Relaxed structures from a DFT study of As on O's site in Zn2SnO4 (P4122)

They can include metastable forms and reference structures, such as a clean host or a free molecule. Learned potentials proposed many of the starting structures, and made any amorphous part.

A periodic cell (AsO63Sn16Zn32, charge +4, atomic moments summing to 0.7 μB), relaxed in r2SCAN with forces of up to 0.17 eV/Å left:
112
Lattice="6.133 6.133 -8.6148 6.133 -6.133 -8.6148 -6.133 6.133 -8.6148" pbc="T T T"
Zn 4.708 6.043 -23.835
O 6.074 4.605 -23.564
O 4.593 3.24 -21.573
Zn 6.222 4.586 -21.524
O 4.55 6.241 -21.541
O 7.763 3.214 -21.429
Zn 3.081 7.617 -21.022
O 2.934 4.597 -19.476
O 6.26 4.648 -19.452
Sn 7.591 3.072 -19.36
O 2.91 1.591 -19.33
O 6.214 1.58 -19.341
O 9.075 1.582 -19.308
O 2.796 7.714 -19.165
Zn 4.614 4.635 -18.314
O 7.707 0.055 -17.277
Sn 3.069 1.448 -17.272
Zn 6.102 1.357 -17.299
Sn 9.195 1.422 -17.271
O 1.53 2.91 -17.301
O 7.765 2.951 -17.299
O 1.527 0.104 -17.248
O 4.543 0.056 -17.224
O 10.731 0.075 -17.196
O 4.535 2.971 -17.194
O 1.594 6.193 -17.172
O 4.645 6.249 -17.182
O 1.586 9.084 -17.201
Zn 0.033 7.496 -17.126
Sn 3.098 7.577 -17.147
Zn 1.574 4.551 -16.111
O 6.019 1.58 -15.254
O 3.288 1.585 -15.223
O 9.384 1.555 -15.183
Zn 4.742 -0.009 -15.127
Sn -1.467 3.111 -15.147
Sn 4.712 3.128 -15.131
O 3.258 7.734 -15.105
O 9.385 -1.556 -14.951
O 3.226 -1.546 -14.968
O 6.103 -1.517 -14.978
O 3.209 4.563 -14.971
O 6.107 4.583 -14.987
Zn -1.36 6.141 -15.013
Zn 4.762 6.157 -15.03
O -0.035 7.688 -15.042
Sn -1.391 9.184 -15.043
O -0.061 4.515 -14.941
O -0.096 1.542 -14.552
Zn 7.576 1.566 -14.254
Zn 1.619 7.686 -13.97
Zn 1.988 1.565 -13.894
O 4.593 -2.893 -12.986
O 4.576 -0.013 -12.982
O -1.631 2.901 -12.999
O 4.578 3.189 -13.03
O 4.561 6.073 -12.957
Sn 9.182 -1.518 -12.912
Sn 3.122 -1.433 -12.901
Zn 6.141 -1.32 -12.909
O 7.845 0.044 -12.908
Sn 3.095 4.684 -12.885
Zn 0.072 4.845 -12.908
Zn 6.093 4.772 -12.902
O -1.57 6.003 -12.929
O 7.692 -2.909 -12.838
O 1.579 -0.038 -12.81
O 7.844 3.047 -12.776
O 1.61 3.183 -12.821
O 1.615 6.08 -12.838
As -0.401 1.484 -12.746
Zn 4.619 1.575 -11.819
Zn -1.552 7.666 -11.816
O 0.041 4.55 -10.864
O 6.203 -4.543 -10.794
Sn 7.566 -3.043 -10.767
O 2.983 -1.587 -10.827
O 6.21 -1.528 -10.836
O -3.235 4.538 -10.828
O 2.922 4.523 -10.818
O 6.166 4.601 -10.828
Zn 1.399 6.124 -10.762
Zn 1.595 -0.059 -10.663
Sn 1.443 3.057 -10.679
Zn 7.466 -0.011 -10.594
O 2.972 1.534 -10.627
O 6.167 1.572 -10.627
Sn 7.485 3.112 -10.622
Zn 4.618 -1.527 -9.676
Zn 4.555 4.54 -9.685
Zn -1.557 4.55 -9.693
Zn 6.116 -4.767 -8.808
O 1.59 0.086 -8.638
Sn 3.126 1.44 -8.551
O 1.621 2.918 -8.587
O 4.648 -3.262 -8.537
O 4.592 0.027 -8.474
Zn 0.077 1.413 -8.457
O -1.514 2.919 -8.514
O 4.593 2.937 -8.479
Zn 1.553 -1.548 -7.526
Zn -4.552 4.62 -7.492
Zn 1.565 4.595 -7.503
O 3.248 1.572 -6.474
O -0.044 1.581 -6.442
Sn -1.396 3.099 -6.431
O 3.196 -1.619 -6.304
Zn 1.572 1.547 -5.349
Sn 3.019 -1.422 -4.257
O 1.536 -0.086 -4.244
Zn -1.569 1.579 -3.275
Zn 1.385 0.025 -2.164

A periodic cell (AsO63Sn16Zn32, charge +7), relaxed in r2SCAN with forces of up to 0.21 eV/Å left:
112
Lattice="6.133 6.133 -8.6148 6.133 -6.133 -8.6148 -6.133 6.133 -8.6148" pbc="T T T"
O 6.056 4.606 -23.577
O 4.569 3.242 -21.602
Zn 6.132 4.58 -21.506
O 7.702 3.231 -21.442
O 4.861 6.373 -21.43
Zn 3.362 7.648 -20.97
O 2.951 4.603 -19.497
O 6.171 1.577 -19.352
O 9.024 1.585 -19.353
O 6.236 4.639 -19.438
O 2.907 1.612 -19.339
Sn 7.538 3.06 -19.347
O 2.844 7.716 -19.157
Zn 4.577 4.628 -18.306
O 1.531 0.082 -17.304
O 10.728 0.076 -17.29
Zn 6.1 1.371 -17.267
Sn 9.187 1.412 -17.31
Sn 3.051 1.45 -17.283
O 1.532 2.931 -17.324
O 7.732 2.933 -17.294
O 4.55 0.064 -17.234
O 4.549 2.969 -17.191
O 1.593 6.191 -17.184
O 4.634 6.242 -17.163
Zn 0.038 7.492 -17.153
O 1.586 9.103 -17.226
Sn 3.079 7.584 -17.135
Zn 1.564 4.543 -16.135
Zn 7.663 4.534 -16.091
Zn 10.828 -0.119 -15.333
O 3.277 1.581 -15.25
Zn 4.725 -0.007 -15.184
O 9.411 1.536 -15.226
O 6.038 1.573 -15.178
Sn 4.7 3.101 -15.143
Zn 4.766 6.162 -15.069
O -0.045 7.694 -15.081
O 3.249 7.74 -15.086
Sn -1.399 9.187 -15.08
O 9.376 -1.537 -14.971
O -0.056 4.5 -14.954
O 3.211 4.582 -14.971
Zn -1.321 6.135 -15.027
O 3.205 -1.541 -14.941
O 6.078 -1.479 -14.926
O -0.043 1.506 -14.938
O 6.087 4.547 -14.886
Zn 7.645 1.583 -14.21
Zn 1.583 7.672 -14.002
Zn 2.762 1.488 -13.427
As -0.019 1.44 -13.212
O -1.321 2.771 -13.059
O 4.622 -2.883 -12.968
O 4.188 3.015 -13.022
O 4.61 6.147 -12.969
Sn 3.113 -1.548 -12.898
Sn 9.172 -1.519 -12.932
Zn 6.153 -1.303 -12.91
O 4.297 0.097 -12.928
O 7.957 0.098 -12.879
Zn -0.004 4.735 -12.908
Sn 3.157 4.829 -12.938
Zn 6.159 4.913 -12.915
O -1.538 6.004 -12.939
O 1.543 6 -12.863
O 7.674 -2.875 -12.848
O 1.274 0.217 -12.825
O 8.011 3.029 -12.779
O 1.187 2.688 -12.657
Zn -1.585 7.675 -11.825
Zn 4.654 1.573 -11.625
O 2.927 -1.563 -10.857
O 6.211 -1.476 -10.894
O 2.97 4.552 -10.911
O 6.184 4.551 -10.94
O 6.211 -4.534 -10.786
Sn 7.559 -3.03 -10.774
O 0.049 4.465 -10.843
O -3.193 4.561 -10.846
Zn 1.312 6.169 -10.798
Sn 7.563 3.11 -10.66
Zn 1.526 -0.136 -10.571
Zn 7.553 -0.004 -10.622
O 2.774 1.538 -10.61
O 6.218 1.579 -10.614
Sn 1.548 3.195 -10.6
Zn 4.633 -1.526 -9.712
Zn -1.587 4.55 -9.659
Zn 4.644 4.549 -9.716
Zn 6.135 -4.744 -8.784
O 1.562 6.162 -8.717
O 4.608 -3.241 -8.608
O 1.541 0.066 -8.583
O 1.518 2.891 -8.611
O 4.57 0.033 -8.515
Sn 3.086 1.402 -8.499
O -1.501 2.913 -8.495
O 4.515 2.937 -8.53
Zn 0.038 1.38 -8.38
Zn -4.571 4.639 -7.51
Zn 1.532 4.646 -7.475
Sn 4.657 -3.023 -6.603
O 3.238 1.585 -6.467
O -0.048 1.593 -6.408
Sn -1.4 3.101 -6.42
O 3.206 -1.618 -6.304
Zn 1.575 1.603 -5.34
Sn 3.022 -1.362 -4.272
O 1.579 -0.012 -4.235
Zn -1.552 1.617 -3.212
Zn 1.394 0.038 -2.151

A periodic cell (AsO63Sn16Zn32, charge +6, atomic moments summing to 0.8 μB), relaxed in r2SCAN with forces of up to 0.27 eV/Å left:
112
Lattice="6.133 6.133 -8.6148 6.133 -6.133 -8.6148 -6.133 6.133 -8.6148" pbc="T T T"
O 6.066 4.595 -23.58
O 4.561 3.223 -21.607
O 4.688 6.247 -21.573
Zn 6.129 4.56 -21.519
O 7.709 3.224 -21.438
Zn 3.333 7.648 -21
O 2.94 4.597 -19.493
O 6.23 4.637 -19.456
O 6.185 1.576 -19.353
Sn 7.552 3.065 -19.351
O 2.914 1.603 -19.341
O 9.043 1.585 -19.327
O 2.844 7.709 -19.176
Zn 4.575 4.63 -18.317
O 1.53 0.086 -17.297
Zn 6.103 1.358 -17.279
Sn 9.193 1.415 -17.277
Sn 3.051 1.453 -17.284
O 1.523 2.917 -17.327
O 7.735 2.935 -17.3
O 4.546 0.059 -17.243
O 10.736 0.077 -17.225
O 4.552 2.968 -17.206
O 1.601 6.19 -17.19
O 4.634 6.241 -17.169
Sn 3.087 7.586 -17.151
O 1.587 9.095 -17.226
Zn 0.037 7.481 -17.145
Zn 1.563 4.537 -16.141
Zn 7.676 4.545 -16.103
O 3.29 1.578 -15.257
Zn 10.838 -0.083 -15.236
Zn 4.727 -0.013 -15.185
O 6.037 1.569 -15.206
O 9.384 1.556 -15.205
Sn 4.708 3.105 -15.159
Zn 4.752 6.163 -15.063
O -0.058 7.693 -15.083
O 3.237 7.733 -15.093
Sn -1.414 9.197 -15.078
O 3.198 -1.541 -14.95
O 9.358 -1.547 -14.983
O -0.052 4.521 -14.967
O 3.211 4.573 -14.983
Zn -1.349 6.134 -15.027
O 6.069 -1.493 -14.942
O 6.09 4.559 -14.912
O -0.061 1.537 -14.753
Zn 7.617 1.576 -14.202
Zn 1.572 7.678 -14
Zn 2.744 1.519 -13.453
O 4.597 -2.876 -12.973
As -0.05 1.459 -13.009
O -1.475 2.939 -13.036
O 4.266 3.022 -13.037
O 4.597 6.114 -12.972
Sn 3.086 -1.513 -12.903
Sn 9.197 -1.489 -12.933
Zn 6.144 -1.297 -12.915
O 4.335 0.088 -12.947
O 7.89 0.076 -12.875
Sn -3.071 4.705 -12.885
Zn 0.011 4.768 -12.918
Sn 3.134 4.771 -12.948
Zn 6.169 4.899 -12.918
O -1.542 6.012 -12.939
O 1.567 6.018 -12.862
O 7.689 -2.873 -12.849
O 1.373 0.159 -12.789
O 7.938 3.03 -12.777
O 1.362 2.867 -12.704
Zn -1.576 7.672 -11.838
Zn 4.666 1.57 -11.65
O 6.206 -1.496 -10.886
O 3 4.578 -10.897
O 6.186 4.562 -10.92
O 6.211 -4.551 -10.799
Sn 7.563 -3.038 -10.78
O 2.942 -1.567 -10.85
O 0.063 4.473 -10.843
O -3.193 4.551 -10.838
Zn 1.342 6.173 -10.797
Sn 7.559 3.107 -10.658
Zn 1.534 -0.13 -10.599
Zn 7.536 -0.011 -10.633
O 2.809 1.543 -10.623
O 6.214 1.576 -10.604
Sn 1.576 3.202 -10.619
Zn 4.636 -1.546 -9.699
Zn -1.57 4.541 -9.67
Zn 4.652 4.57 -9.691
Zn 6.128 -4.754 -8.789
O 1.57 6.16 -8.713
O 4.625 -3.252 -8.575
O 1.536 0.073 -8.61
O 1.517 2.888 -8.633
O 4.566 0.032 -8.523
Sn 3.084 1.406 -8.521
O -1.5 2.909 -8.495
O 4.518 2.936 -8.528
Zn 0.037 1.384 -8.379
Zn -4.577 4.636 -7.513
Zn 1.531 4.629 -7.478
Sn 4.665 -3.024 -6.565
O 3.228 1.582 -6.487
O -0.051 1.59 -6.398
Sn -1.412 3.098 -6.421
O 3.201 -1.603 -6.325
Zn 1.584 1.587 -5.327
O 1.609 -0.048 -4.243
Zn -1.559 1.602 -3.231
Zn 1.417 0.026 -2.161

A periodic cell (AsO63Sn16Zn32, charge -1), relaxed in r2SCAN:
112
Lattice="6.133 6.133 -8.6148 6.133 -6.133 -8.6148 -6.133 6.133 -8.6148" pbc="T T T"
Zn 4.778 6.126 -23.688
O 4.575 3.198 -21.613
O 4.58 6.067 -21.587
O 7.708 3.192 -21.465
Sn 3.096 4.696 -21.498
Zn 6.138 4.743 -21.547
Zn 4.531 7.683 -20.489
O 6.193 4.542 -19.456
Sn 7.572 3.05 -19.402
O 2.929 4.559 -19.443
O 2.936 1.581 -19.306
O 6.203 1.55 -19.341
O 9.077 1.576 -19.322
O 2.911 7.714 -19.296
Zn 4.588 4.555 -18.325
O 1.571 0.051 -17.284
O 7.694 0.165 -17.271
Sn 9.231 1.468 -17.262
O 1.584 2.926 -17.319
O 7.722 2.929 -17.335
O 1.568 6.192 -17.282
O 1.529 9.055 -17.323
O 4.575 0.072 -17.185
O 10.697 0.059 -17.184
Zn 0.006 1.359 -17.234
Sn 3.069 1.428 -17.244
Zn 6.124 1.423 -17.239
O 4.525 6.171 -17.181
Zn 0.005 7.521 -17.228
Sn 3.043 7.595 -17.216
O 4.558 2.931 -17.148
Zn 1.56 4.58 -16.156
Zn 1.568 10.682 -16.155
Zn 7.696 4.518 -16.134
O 3.202 1.585 -15.174
O 9.335 1.584 -15.178
O 3.211 7.703 -15.158
Zn 4.685 0.032 -15.062
O -0.059 1.564 -15.14
O 6.073 1.575 -15.126
Sn -1.434 3.064 -15.075
Sn 4.701 3.074 -15.075
Zn -1.361 6.141 -15.061
O -0.029 7.691 -15.123
Sn -1.424 9.181 -15.081
O -0.058 4.562 -15.027
O 3.204 4.555 -14.996
O 6.068 4.57 -15.026
Zn 4.72 6.141 -15.038
O -0.049 10.686 -15.027
O 6.01 -1.457 -14.888
O 9.411 -1.511 -14.93
Zn 1.559 1.538 -14.006
Zn 7.694 1.582 -13.996
Zn 1.579 7.689 -14.005
O 4.548 -2.928 -13.006
O 4.538 -0.045 -12.964
O -1.603 3.191 -13.02
O 4.557 3.203 -13.016
Zn 0.002 4.792 -12.955
O -1.576 6.071 -12.974
O 4.563 6.052 -12.953
Sn 3.074 -1.458 -12.946
Zn 6.111 -1.336 -12.871
O 1.572 -0.093 -12.922
O 7.727 -0.05 -12.876
O 1.581 3.192 -12.879
Sn -3.066 4.699 -12.92
Sn 3.065 4.694 -12.919
Zn 6.133 4.771 -12.924
O 1.577 6.076 -12.889
O 7.742 -2.921 -12.834
O 7.701 3.21 -12.843
Zn -1.543 7.681 -11.856
Zn 4.572 1.561 -11.847
O 2.946 -1.613 -10.882
O 0.042 1.454 -10.868
O -3.223 4.555 -10.855
O -0.001 4.6 -10.942
O 2.93 4.579 -10.884
Sn 7.57 -3.074 -10.777
O 6.208 -1.563 -10.82
Zn 1.434 -0.026 -10.832
Zn 7.528 0.013 -10.764
O 2.942 1.5 -10.751
Sn 1.382 3.029 -10.839
Sn 7.547 3.072 -10.772
O 6.174 4.566 -10.821
Zn 1.38 6.093 -10.756
O 6.196 -4.568 -10.718
O 6.2 1.554 -10.739
Zn 4.57 -1.563 -9.716
Zn 4.537 4.543 -9.682
Zn -1.541 4.579 -9.718
O 1.615 -0.119 -8.742
Zn -0.012 1.108 -8.735
O 4.601 0.028 -8.569
Sn 3.09 1.357 -8.636
O 4.58 -3.194 -8.537
O 4.64 2.903 -8.529
O -1.753 3.019 -8.51
As 1.288 3.028 -8.384
Zn 1.57 4.993 -7.235
O 3.3 1.502 -6.469
Sn -1.387 3.071 -6.478
O 3.206 -1.595 -6.374
O -2.931 4.544 -6.385
O -0.132 1.51 -6.288
Zn 1.599 1.557 -5.395
O 1.573 -0.063 -4.244
Zn -1.544 1.558 -3.268
Zn 1.369 -0.013 -2.156

A periodic cell (AsO63Sn16Zn32, charge +1), relaxed in r2SCAN with forces of up to 0.21 eV/Å left:
112
Lattice="6.133 6.133 -8.6148 6.133 -6.133 -8.6148 -6.133 6.133 -8.6148" pbc="T T T"
Zn 4.788 6.139 -23.678
O 6.099 4.57 -23.627
O 4.589 3.206 -21.599
O 4.599 6.078 -21.565
O 7.73 3.175 -21.458
Sn 3.114 4.707 -21.491
Zn 6.148 4.759 -21.534
Zn 4.521 7.699 -20.501
Sn 7.575 3.045 -19.395
O 2.918 4.559 -19.447
O 6.208 4.555 -19.435
O 2.926 1.581 -19.31
O 6.197 1.554 -19.325
O 9.071 1.56 -19.314
O 2.899 7.717 -19.32
Zn 4.572 4.493 -18.341
O 1.558 0.067 -17.298
O 7.696 0.159 -17.253
Sn 9.231 1.473 -17.251
O 1.569 2.925 -17.332
O 7.724 2.935 -17.331
O 1.572 6.202 -17.276
Sn 3.042 7.605 -17.256
O 1.562 9.075 -17.329
O 4.561 0.081 -17.17
O 10.696 0.061 -17.177
Sn 3.054 1.439 -17.239
Zn 6.118 1.429 -17.23
O 4.455 6.112 -17.16
Zn 0.022 7.526 -17.223
O 4.55 2.923 -17.129
Zn 1.532 4.563 -16.174
Zn 1.538 10.72 -16.175
Zn 7.678 4.503 -16.115
Zn 7.703 -0.999 -15.729
O 3.191 1.583 -15.16
O 9.329 1.579 -15.167
O 3.316 7.694 -15.173
O -0.059 1.571 -15.127
O 6.074 1.601 -15.111
Sn -1.442 3.064 -15.07
Sn 4.679 3.074 -15.06
Zn 4.537 6.047 -15.09
O 0.027 7.706 -15.125
Sn -1.383 9.192 -15.057
Zn 4.658 0.08 -15.031
O 3.145 4.515 -14.958
O -0.053 4.552 -15.004
O 6.008 4.636 -15.044
Zn -1.284 6.139 -15.024
O 9.435 -1.499 -14.917
O 5.979 -1.409 -14.902
Zn 1.548 1.54 -13.992
Zn 7.699 1.602 -13.979
Zn 1.614 7.666 -13.977
Sn 3.08 -1.489 -12.952
O -1.6 3.208 -13.008
O 4.548 3.202 -12.991
O 4.542 6.062 -13.014
O 7.742 -2.915 -12.851
Zn 6.107 -1.332 -12.876
O 1.594 -0.096 -12.898
O 4.519 -0.053 -12.935
O 7.724 -0.059 -12.901
Sn 3.052 4.651 -12.861
Zn -0.001 4.76 -12.923
Zn 6.124 4.781 -12.937
O -1.561 6.064 -12.944
O 1.589 6.053 -12.85
O 1.555 3.167 -12.809
O 7.683 3.24 -12.848
Zn 4.568 7.674 -11.87
Zn 4.543 1.561 -11.818
Zn -1.545 7.689 -11.843
O 2.964 -1.624 -10.885
O -3.248 4.577 -10.868
O 0.008 4.579 -10.876
Sn 7.561 -3.078 -10.786
O 6.202 -1.566 -10.841
Zn 1.483 -0.046 -10.843
Zn 7.507 0.008 -10.765
O 0.009 1.434 -10.778
Sn 1.311 3.002 -10.779
Sn 7.531 3.082 -10.782
O 2.874 4.505 -10.787
O 6.153 4.578 -10.835
O 6.18 -4.568 -10.735
O 2.9 1.546 -10.664
O 6.183 1.562 -10.722
Zn 1.363 6.104 -10.735
Zn 4.588 -1.591 -9.712
Zn -1.588 4.628 -9.726
Zn 4.56 4.552 -9.655
Zn -0.067 0.943 -8.835
O 1.608 -0.086 -8.712
Zn 6.131 -4.76 -8.615
O 4.64 0 -8.559
Sn 3.134 1.303 -8.58
O -1.645 2.961 -8.585
O 4.582 -3.201 -8.529
O 4.603 2.898 -8.508
As 1.368 3.037 -8.145
O 0.297 1.937 -6.916
Sn -1.419 3.146 -6.548
O 3.195 -1.593 -6.376
O 3.379 1.473 -6.442
O -2.955 4.55 -6.405
Zn 1.738 1.583 -5.346
O -1.549 3.149 -4.474
Sn 3.059 -1.419 -4.316
O 1.551 -0.036 -4.289
Zn 1.353 -0.001 -2.16

A periodic cell (AsO63Sn16Zn32, charge +3), relaxed in r2SCAN with forces of up to 0.21 eV/Å left:
112
Lattice="6.133 6.133 -8.6148 6.133 -6.133 -8.6148 -6.133 6.133 -8.6148" pbc="T T T"
Zn 4.876 6.141 -23.695
O 4.57 3.171 -21.646
Zn 6.17 4.743 -21.576
O 4.62 6.087 -21.554
O 7.756 3.194 -21.475
Sn 3.152 4.706 -21.52
Zn 4.551 7.702 -20.466
O 2.897 4.605 -19.489
O 6.211 4.574 -19.467
Sn 7.59 3.079 -19.4
O 2.947 1.595 -19.328
O 6.223 1.574 -19.335
O 9.082 1.588 -19.339
O 2.858 7.646 -19.35
Zn 4.589 4.503 -18.352
O 1.573 2.927 -17.352
O 1.56 0.072 -17.313
Sn 3.055 1.444 -17.256
Zn 6.12 1.419 -17.278
Sn 9.248 1.493 -17.285
O 7.744 2.972 -17.343
Sn 3.018 7.515 -17.285
O 1.554 9.022 -17.318
O 4.554 0.078 -17.173
O 7.725 0.142 -17.209
O 10.723 0.096 -17.18
Zn 0.012 1.405 -17.235
O 4.557 2.921 -17.152
O 1.549 6.142 -17.248
O 4.495 6.103 -17.161
Zn 0.034 7.5 -17.21
Zn 1.543 10.717 -16.221
Zn 1.526 4.509 -16.13
Zn 7.697 4.557 -16.133
Zn 7.852 -0.402 -15.376
O 3.184 1.585 -15.17
O 9.292 1.589 -15.18
O 3.213 7.62 -15.18
Zn 4.633 0.049 -15.118
O 6.078 1.536 -15.141
O -0.048 1.589 -15.119
Sn 4.693 3.047 -15.08
Sn -1.449 3.059 -15.054
Zn 4.558 6.001 -15.109
O -0.054 7.683 -15.139
Sn -1.406 9.198 -15.108
O 3.196 -1.554 -15.037
O 9.535 -1.456 -14.959
O -0.047 4.525 -14.967
O 3.157 4.487 -14.956
O 6.037 4.594 -15.047
Zn -1.305 6.092 -15.038
O 0.001 10.663 -15.039
Zn 1.55 1.6 -13.966
Zn 7.667 1.762 -13.969
Zn 1.526 7.647 -13.959
O 7.68 -0.172 -13.343
O 4.627 -2.927 -13.116
O 4.617 -0.1 -13.063
O -1.606 3.2 -12.987
O 4.558 3.185 -13.006
O -1.56 6.076 -12.973
O 4.547 6.065 -13.042
O 7.736 -2.903 -12.882
Sn 3.083 -1.442 -12.95
Zn 6.127 -1.418 -12.888
O 1.602 -0.064 -12.905
Sn -3.053 4.712 -12.891
Zn 0.005 4.717 -12.879
Sn 3.049 4.652 -12.869
Zn 6.114 4.767 -12.926
O 7.676 3.266 -12.82
O 1.568 6.044 -12.847
O 1.563 3.177 -12.724
Zn 4.588 1.534 -11.887
Zn 4.581 7.665 -11.889
Zn -1.518 7.683 -11.846
O 2.975 -1.573 -10.892
O 6.219 -1.572 -10.878
Zn 1.401 0.012 -10.867
O 6.188 -4.556 -10.761
Sn 7.583 -3.089 -10.805
Sn 7.528 3.061 -10.765
O -3.233 4.537 -10.832
O 0.031 4.593 -10.781
O 2.902 4.565 -10.789
O 6.156 4.554 -10.817
Zn 1.383 6.136 -10.754
Zn 7.49 -0.046 -10.673
O 0.042 1.533 -10.72
O 6.198 1.51 -10.749
O 2.935 1.557 -10.682
Sn 1.387 3.081 -10.634
Zn 4.611 -1.635 -9.733
Zn -1.594 4.594 -9.678
Zn 4.557 4.603 -9.662
Zn -0.102 1.117 -8.781
O 1.582 0.056 -8.69
Sn 3.209 1.244 -8.689
O 4.685 -0.056 -8.556
O -1.645 2.849 -8.584
O 4.498 2.887 -8.561
O 4.595 -3.194 -8.52
As 1.24 3.26 -7.457
O -0.061 4.44 -6.86
O 0.19 1.873 -6.744
O 3.215 1.55 -6.621
Sn -1.606 3.043 -6.535
O 3.202 -1.571 -6.355
Zn 1.743 1.52 -5.257
O 1.556 -0.066 -4.237
Zn 1.338 -0.018 -2.141

A periodic cell (AsO63Sn16Zn32, atomic moments summing to 0.7 μB), relaxed in r2SCAN with forces of up to 0.29 eV/Å left:
112
Lattice="6.133 6.133 -8.6148 6.133 -6.133 -8.6148 -6.133 6.133 -8.6148" pbc="T T T"
Zn 4.774 6.13 -23.683
O 4.573 3.194 -21.616
O 4.584 6.069 -21.573
O 7.708 3.192 -21.462
Sn 3.1 4.691 -21.492
Zn 6.137 4.738 -21.547
Zn 4.537 7.688 -20.481
Sn 7.569 3.05 -19.402
O 6.19 4.545 -19.45
O 2.921 4.551 -19.447
O 6.199 1.548 -19.339
O 2.934 1.568 -19.307
O 9.065 1.566 -19.316
O 2.913 7.705 -19.298
Zn 4.576 4.533 -18.325
O 1.566 0.052 -17.287
O 7.693 0.166 -17.259
Sn 9.228 1.475 -17.255
O 1.584 2.916 -17.325
O 7.72 2.937 -17.338
O 1.564 6.189 -17.282
O 1.568 9.06 -17.321
O 4.571 0.056 -17.181
O 10.691 0.06 -17.184
Zn 0.003 1.362 -17.231
Sn 3.067 1.422 -17.243
Zn 6.116 1.423 -17.242
O 4.512 6.147 -17.183
Zn 0.012 7.519 -17.227
Sn 3.048 7.576 -17.224
O 4.559 2.917 -17.145
Zn 1.559 4.563 -16.164
Zn 1.547 10.696 -16.157
Zn 7.694 4.52 -16.134
Zn 7.671 -1.026 -15.745
O 3.204 1.577 -15.171
O 9.331 1.578 -15.172
O 3.222 7.702 -15.164
O -0.06 1.56 -15.136
O 6.072 1.573 -15.12
Sn -1.436 3.061 -15.074
Sn 4.696 3.075 -15.075
Zn -1.342 6.131 -15.058
Zn 4.728 6.138 -15.06
O -0.028 7.698 -15.137
Sn -1.431 9.182 -15.078
Zn 4.674 0.042 -15.047
O -0.056 4.555 -15.029
O 3.202 4.551 -15
O 6.064 4.575 -15.029
O -0.059 10.686 -15.027
O 5.984 -1.464 -14.882
O 9.4 -1.505 -14.926
Zn 1.56 1.534 -14.015
Zn 7.694 1.596 -13.984
Zn 1.574 7.692 -14.006
O 4.55 -2.954 -13.014
O -1.597 3.191 -13.018
O 4.558 3.206 -13.011
Zn 0.005 4.788 -12.961
O -1.572 6.068 -12.976
O 4.57 6.07 -12.989
Sn 3.069 -1.47 -12.942
Zn 6.103 -1.345 -12.863
O 1.57 -0.09 -12.907
O 4.526 -0.051 -12.948
O 7.721 -0.06 -12.89
O 1.583 3.188 -12.885
Sn 3.069 4.696 -12.932
Zn 6.134 4.766 -12.925
O 1.582 6.076 -12.891
O 7.736 -2.929 -12.841
O 7.7 3.218 -12.836
Zn -1.548 7.677 -11.855
Zn 4.575 7.678 -11.855
Zn 4.562 1.566 -11.837
O 2.94 -1.607 -10.875
Sn 1.375 3.036 -10.868
O -3.215 4.554 -10.857
O 0.007 4.595 -10.94
O 2.929 4.567 -10.884
Sn 7.57 -3.086 -10.78
O 6.205 -1.572 -10.827
Zn 1.417 -0.03 -10.823
Zn 7.516 0.004 -10.763
O 0.028 1.478 -10.777
Sn 7.556 3.071 -10.77
O 6.179 4.565 -10.825
Zn 1.377 6.098 -10.76
O 6.191 -4.576 -10.717
O 2.92 1.518 -10.721
O 6.195 1.559 -10.725
Zn 4.576 -1.585 -9.719
Zn -1.541 4.574 -9.719
Zn 4.553 4.556 -9.689
O 1.576 -0.066 -8.714
Zn -0.045 1.137 -8.718
O 4.609 0.011 -8.573
Sn 3.1 1.324 -8.619
O 4.578 -3.2 -8.533
O -1.615 2.932 -8.535
O 4.601 2.902 -8.531
As 1.427 3.154 -8.39
O 3.305 1.49 -6.479
O -0.06 1.553 -6.515
Sn -1.42 3.076 -6.471
O 3.206 -1.594 -6.378
O -2.944 4.539 -6.391
Zn 1.605 1.56 -5.403
Sn 3.068 -1.435 -4.31
O 1.569 -0.057 -4.262
Zn 1.372 -0.013 -2.161
